First-principles data

Calculations on rhombohedral CoPt2NiSc4 (R-3m) with r²SCAN yield a volume per atom of 17 Å³ per atom.
With SCAN, we obtain for Ga4PBi3 (P-43m) a volume per atom of 29 Å³ per atom.
Calculations on tetragonal AlCd3Pt4 (I4/mmm) with GGA-PBEsol yield an E_form of -0.5 eV/atom.
With GGA-PBEsol, we obtain for hexagonal GaMo2C (P-6m2) (under +2.25% shear between [1-100] and [11-20]) a ⟨vF⟩ of 3.702 10⁵ m/s, an elastic strain energy of 2.034 meV per atom and a shear stress σs of 2.020 GPa.
Calculations on a 2D slab of Cs2O with r2SCAN+rVV10 yield an ionization potential of 1.8 eV.
Calculations on orthorhombic Al2NiCe (Cmcm) with mBEEF yield a N(E) within ~0.2 eV of EF of 1.028 states/eV per atom, a degree of spin polarisation around EF of 43.31 % and a highest spin moment of any atom of 0.848 Bohr magnetons.
With HSE06+D3, we obtain for C4H5BrN2O (P-1) (-3% biaxial strain in the (001) plane, other dimensions held) a computed energy band gap of 5.1 eV.
Calculations on rhombohedral In4HgSb4Se (R3m) (+1.6% strain along [11-20], no Poisson relaxation) with GGA-PBEsol yield an elastic strain energy of 1.782 meV per atom and a uniaxial stress (tension positive) of 1.086 GPa.
With HSE, we obtain for triclinic Sc4CSeS2 (P-1) ((001) plane strained biaxially by -2.4%) a volume per atom of 16 Å³ per atom.
Calculations on tetragonal NiLaO2 (P4/mmm) (external pressure of 5 GPa) with r²SCAN yield a volume strain εV of -2.975 %.
Calculations on tetragonal NbKRb2O4 (I-42m) with SevenNet-0+D3(BJ) (machine-learned potential) yield a volume per atom of 23 Å³ per atom.
Calculations on tetragonal RuSr2S4 (I4/mmm) (external pressure of 2 GPa) with revTPSS yield a N(E) within ~0.2 eV of EF of 0.657 states/eV per atom.
Calculations on rhombohedral InY3Te6 (R3m) with rev-vdW-DF2 (remark: doubtful: the gap is so narrow that the bands may be inverted) yield a me* of 0.35 m_0.
With TM, we obtain for Al2SSe2 (I41md) a volume per atom of 26 Å³ per atom.
With TASK, we obtain for tetragonal AgRaSCl (P4/nmm) a me* of 0.39 m_0.
With MACE-MPA-0 (machine-learned potential), we obtain for Zr8CoNiGa2 (P422) a volume per atom of 20 Å³ per atom.
With rVV10, we obtain for triclinic C34H26 (P-1) (external pressure of 1.5 GPa) a cell parameter a of 6.176 Å, a b-axis lattice constant of 7.699 Å, a cell parameter along the c axis of 11.16 Å, a crystal density of 1.398 g cm⁻³, a mean nearest-neighbour (NN) spacing of 1.131 Å and a minimum distance from H to its nearest neighbors of 1.087 Å.
With HSE, we obtain for cubic ZrTlAg3S4 (P-43m) ((001) plane strained biaxially by -1%) a computed energy band gap of 2.9 eV.
Calculations on FePt2Ag (P4/mmm) (on the lattice of FePt2Zn) with GGA-PBEsol yield a mL (most magnetic element) of 0.049 Bohr magnetons.
With HSE12s, we obtain for arsenopyrite-type IrN2 a computed smallest direct gap of 1.749 eV.
Calculations on Pd3Ni4 (Imm2) (spins ferromagnetic) with HSE yield a N(E) within ~0.4 eV of EF of 0.326 states/eV per atom, a degree of spin polarisation around EF of -37.83 % and a highest spin moment of any atom of 1.195 Bohr magnetons.
With EAM (force field), we obtain for FeAgCu2 (I-4m2) a shear modulus (VRH average) of 23.47 GPa, a Hill-averaged Young's modulus of 65.69 GPa, a C11 of 119.9 GPa, a C12 of 107.5 GPa, a C13 of 100.1 GPa and a C33 of 123.0 GPa.
Calculations on orthorhombic ZnCu2CdO4 (Imm2) with HSE yield a computed energy band gap of 0.0 eV.
With HSE06+BSE, we obtain for rhombohedral C3H12AlN (R3m) (external pressure of 3 GPa) a lowest direct exciton binding energy of 1.620 eV, a lowest optically allowed excitonic transition energy of 5.207 eV and a RI at 589 nm (incl. excitons) of 1.759.